DFT results

1. AgAu (P4/nmm), on the lattice of AgIn: DFT (PBEsol) ⟨d_NN⟩ (Au site, 12-fold coordination) 3.034 Å